compound	symmetry	system	theory	remark	highest phonon wavenumber at q = 0 (without LO–TO splitting) [cm-1]
GaAl3O6	R-3, no. 148	under biaxial strain of -1% in the (0001) plane	GGA-PBEsol	without LO-TO splitting	721